Calculations on tetragonal V2InYO8 (space group I-4, #82) with HSEsol yield a calculated smallest direct gap of 3.562 eV.

Calculations on HfIr (space group Cmmm) with rMS-RPBEl yield a volume of 17.1 Å³/atom.